| Compound | Space group | Functional | Volume [Å^3/atom] |
|---|---|---|---|
| Ta3Pt4Cu | Pmmm | DFT-PBEsol | 15.3 |